Computed values

[HSE06] CN2O2Yb2 [P-3m1, No. 164], S(N), substitution level 1/8: density of states within about 0.4 eV of the Fermi level = 0.760 states/eV per atom
[r2SCAN] SrRuCoO6 [P312], neutral O interstitial, 27-atom cell (remark: doubtful): largest shift of a host atom = 0.494 Å
[N12] B2NiRh3 [C2/m, No. 12], (100) surface, 16.4 Å thick layer: work function = 4.50 eV
[DD-RSH-CAM] ordered TiRhAs0.5P0.5 [P-4m2, No. 115]: calculated band gap = 1.55 eV